Computed values

(10-10) cleavage through a layer of substitutional Ru on Ta sites in TaN (tantalum mononitride) (P-6m2) (WC-type structure, 2.95 Ru per nm² or 1 per 4 primitive cells of the plane, neutral cell, cut between atomic planes 1.70 Å apart, with N outermost on one side and Ta on the other, with Ru in the crystal before cleaving) was studied in r²SCAN (remark: r2SCAN probably overstates the clean faces' magnetism), where its q_Bader(Ru) equals 0.35 e, its nearest Ru–N separation equals 2.156 Å and its elongation along the sheet normal equals 0.00 Å.